{"compound": "Mn2SrP4", "space_group": "I4/mmm", "method": "DFT-r2SCAN", "field gradient Vzz (Sr) [×10²¹ V/m²]": -3.21, "field gradient's asymmetry (Sr)": 0.00, "quadrupole coupling size (Sr) [MHz]": 23.7, "highest NQR line (Sr) [MHz]": 3.95, "field gradient Vzz (Mn) [×10²¹ V/m²]": 1.96, "field gradient's asymmetry (Mn)": 0.81}
{"compound": "Al3Ru4Si", "space_group": "P4/mmm", "method": "DFT-r2SCAN", "absorption of a small sphere in water (400 to 700 nm) [μm²/μm³]": 21, "absorption of a small sphere in water (700 to 1350 nm) [μm²/μm³]": 7.8}
{"compound": "RhSr2TeO6", "space_group": "C2/m", "method": "DFT-r2SCAN", "elastic constant (C11) [GPa]": 170, "elastic constant (C12) [GPa]": 65.5, "elastic constant (C13) [GPa]": 62.8, "elastic constant (C22) [GPa]": 248, "elastic constant (C23) [GPa]": 121, "elastic constant (C33) [GPa]": 259}
{"compound": "MnTa3S8", "space_group": "P63mc", "method": "DFT-r2SCAN", "quadrupole coupling size (Ta) [MHz]": 997, "highest NQR line (Ta) [MHz]": 210}
{"compound": "Sc5MgIr6", "space_group": "Immm", "method": "DFT-r2SCAN", "nearest neighbours (Sc–Ir) [Å]": 2.73, "nearest neighbours (Mg–Ir) [Å]": 2.77}
{"compound": "VSnMgF6", "space_group": "P-31c", "method": "r²SCAN+U", "bulk over shear modulus": 3.06, "longitudinal sound speed [km/s]": 5.12, "transverse sound speed [km/s]": 2.45, "mean sound speed [km/s]": 2.75, "Debye temperature [K]": 339, "minimum lattice thermal conductivity [W/(m K)]": 0.95}
{"compound": "Hf3Te4", "space_group": "C2/m", "method": "r²SCAN+rVV10", "formation energy [eV per atom]": -0.87}
{"compound": "Sr2InNpO6", "space_group": "P21/c", "method": "r²SCAN+U", "electrons per atom (filled shells, In 5s)": 0.6, "band centre from the valence band top (filled shells, In 5s) [eV]": -6.10, "electrons per atom (filled shells, In 5p)": 0.7, "band centre from the valence band top (filled shells, In 5p) [eV]": -4.26, "electrons per atom (filled shells, Np 6d)": 1.7, "band centre from the valence band top (filled shells, Np 6d) [eV]": -4.00}
{"compound": "MnMgTl2O6", "space_group": "R3", "method": "DFT-HSE06", "calculated least direct gap [eV]": 2.43, "calculated band gap with spin-orbit coupling [eV]": 2.42}
{"compound": "palladium diphosphide (PdP2)", "space_group": "Pa-3", "method": "DFT-r2SCAN", "mean Bader charge (Pd) [e]": 0.03, "mean Bader charge (P) [e]": -0.01}
{"compound": "ZnRh2LaSi", "space_group": "P4/nmm", "method": "DFT-r2SCAN", "electrons per atom (filled shells, Zn 3d)": 10, "band centre from the Fermi level (filled shells, Zn 3d) [eV]": -7.40, "electrons per atom (filled shells, Si 3p)": 2.7, "band centre from the Fermi level (filled shells, Si 3p) [eV]": -3.74}
{"compound": "ordered Pb2AsS3I0.5Cl0.5", "space_group": "Pmn2_1", "method": "DFT-HSE06", "calculated least direct gap [eV]": 2.56, "calculated band gap with spin-orbit coupling [eV]": 2.05, "calculated least direct gap with spin-orbit coupling [eV]": 2.22}